Compound & Symmetry & Case & Method & Remark & Result \\
\hline
trigonal TiHf2S2Se4 & P-3m1 & vanadium incorporated on the hafnium sublattice, substituted fraction x = 1/8 & r2SCAN+D3(BJ) & - & near-Fermi-level density of states (DOS, window half-width ≈ 0.4 eV) 0.259 states/eV per atom; degree of spin polarisation around E_F 26.53 %; total spin magnetic moment of the cell 1.232 μB; largest local spin magnetic moment μ_spin 1.511 μB \\
tetragonal CdCs2GeTe4 & I-42m & - & r2SCAN+D3(BJ) & - & CBM effective mass 0.41 mₑ \\
orthorhombic Ga4AgBa2Ge3 & C222 & - & r²SCAN & - & lattice parameter along the a axis 6.628 angstrom; b-axis length 6.645 angstrom; unit-cell parameter c 10.43 angstrom \\
trigonal Nd2CN2O2 & P-3m1 & - & v2-sregTM & - & total magnetic moment per atom 0.9 μB per atom \\
MgGeAs2 & I-42d & In substituting for Ge, 1 in 8 & PET-MAD-S 1.6+D3(BJ) (machine-learned potential) & - & substitutional energy -0.2 eV \\
monoclinic SnRh6Mg5 & C2/m & - & rev-vdW-DF2 & - & near-Fermi-level density of states (DOS, window half-width ≈ 0.4 eV) 0.504 states/eV per atom \\
rhombohedral Cr6LaS8 & R-3 & point defect V_Cr^×, 30-atom host supercell & GGA-PBEsol & doubtful & near-Fermi-level density of states (DOS, window half-width ≈ 0.4 eV) 0.556 states/eV per atom; degree of spin polarisation around E_F -0.62 %; total spin magnetic moment of the cell 0.431 μB; largest local spin magnetic moment μ_spin 1.472 μB \\
tetragonal CuPd3Sr2Sb4 & P-4m2 & point defect Sn_Sb (site 3 of 3), substituted fraction x = 1/16 & r²SCAN & - & substitutional energy 0.5 eV \\
triclinic Nb5AsTe2 & P1 & dopant pair: middle & vdW-DF & doubtful: it includes the strain energy of another functional's geometry & binding energy E_b of the defect pair (negative for attraction) -0.570 eV \\
GaInSTe & - & point defect V_Te^× in a sheet, 36-atom supercell, referenced to the pure elements & HSE & - & defect formation enthalpy ΔH_f 2.6 eV \\
trigonal CoIr2Sc3(10-10) surface & P-3m1 & 11.6 Å thick layer & HISS & - & computed E_g 0.0 eV \\
tetragonal Ir5Ge7 & I4mm & point defect V_Ge^× (site 2 of 3), 36-atom host supercell & r²SCAN & - & average outward displacement of the defect's nearest neighbors 0.098 angstrom; largest atomic shift in the host crystal 0.145 angstrom \\